Simulation summary

Ag8SiGe3S12 (space group P1) / PBEsol (remark: doubtful: the cell and its end members may not have kept one structure) / mixing energy relative to Ag$_2$SiS$_3$ and Ag$_2$GeS$_3$ in the P21/c structure: 0.617 meV/atom